| Crystal | Space group | Case | Method | ΔE_sub [eV] |
|---|---|---|---|---|
| infinite-layer SrCuO2 | P4/mmm | Te substituting for Cu, 1 in 8 | r²SCAN+SOC | 0.48 |